Simulation summary

When LiBa2TiO6 in Fm-3m is calculated with r2SCAN meta-GGA, the spin polarization around the Fermi energy is -100 %.

We ran HSE06 hybrid DFT on Sc3CoIn2 in P4/mmm, No. 123 (+1.2% biaxial strain in the (110) plane) (remark: doubtful) and found that its spin polarization around the Fermi energy is 7.43 %.

When C38-type manganese aluminum germanide (+2% uniaxial strain along [001], other dimensions held) is calculated with DFT (PBEsol) (remark: doubtful: two programs disagree under PBEsol), the spin polarization around the Fermi energy is -26.09 % and the uniaxial stress σ (positive in tension) is 4.791 GPa.

We ran DFT (PBEsol) on PdRuF6 in R-3, No. 148 (+1% biaxial strain in the (0001) plane) (remark: doubtful: a missing or small moment may come from starting with too little spin, or none) and found that its spin polarization around the Fermi energy is 15.16 %.

We ran HSE06 hybrid DFT on Ti2Zn in P63/mmc (on the lattice of Ti2Al) and found that its spin polarization around the Fermi energy is 12.41 % and its maximum spin magnetic moment on a single atom is 1.218 μB.

We ran DFT (PBEsol) on SrRhCl6 in R-3m, No. 166 (remark: doubtful) and found that its spin polarization around the Fermi energy is -73.74 %.

When TiCoGe in P-62m, No. 189 (+1.2% biaxial strain in the (0001) plane) is calculated with WC, the spin polarization around the Fermi energy is 13.49 % and the maximum spin magnetic moment on a single atom is 0.324 μB.

We ran BEEF-vdW on Pt7Ni2 in P-31m (at 5 GPa) (remark: doubtful) and found that its spin polarization around the Fermi energy is -46.45 %.